First-principles data

[GGA-PBEsol] RhCo (R-3m), (10-10) surface, 3.8 Å film (remark: doubtful: it includes the strain energy of another functional's geometry): γ_surf = 2.89 J m-2
[GGA-PBE] rock-salt manganese(II) oxide(110) slab, film 4.7 angstroms in thickness (remark: not the ground state): mean density of states in a window of roughly ±0.2 eV centred on EF = 0.600 states/eV per atom, spin polarization near EF = 44.88 %, largest local magnetic moment (spin contribution) = 4.298 Bohr magnetons
[DFT-LDA] Hf2ZrSe6 (C2/m), sheet, 2 layers: EA = 5.46 eV
[HSE] O₈SiTiZr₂ (No. 12): computed band gap = 3.01 eV
[GGA-PBEsol] ordered NaBr₀.₂₅Cl₀.₇₅ (No. 221): transverse sound velocity vt of the polycrystalline aggregate = 2.404 km s⁻¹, Debye temperature from elastic constants = 279.9 K
[DFT-LDA] Sr2Cl3I (P-6m2): hole effective mass (harmonic mean over directions) = 1.823 mₑ, maximum zone-centre vibrational frequency of the computational cell = 277.2 1/cm
[revPBE+D3(BJ)] ordered GaSe₀.₅S₀.₅ (No. 186), free-standing 2D crystal, 4 ML (remark: doubtful): VBM depth below vacuum = 5.75 eV
[rSCAN] ordered In₀.₂₅Ga₀.₂₅Al₀.₅N (No. 6): mixing energy relative to InAlN₂ and GaAlN₂ in the Pmn21 structure = 23.27 meV atom⁻¹
[HSE06@PBE] ordered Mg₀.₅Cd₀.₅S, thin film exposing the (112̄0) face, t_film ≈ 8 Å, surface ∥ parent {110}_cubic, outermost S → Se: EA = 3.63 eV
[HSE06@PBE] MgZn4S5 (Imm2), (100) surface, 5.7 Å film: computed band gap = 3.73 eV
[GGA-PBE] AlB2-type TiB2 (P6/mmm): theoretical density = 4.492 g cm⁻³, average nearest-neighbour interatomic distance = 1.961 Å, Ti–neighbour distance averaged over the 12 closest atoms = 2.380 Å; vs expt.: density 4.52 g/cm³ (hexagonal, theoretical density)
[MACE-MPA-0 (machine-learned potential)] PtPdGe2 (Pmn21): lowest zone-centre optic mode frequency (negative when imaginary) = 56.18 1/cm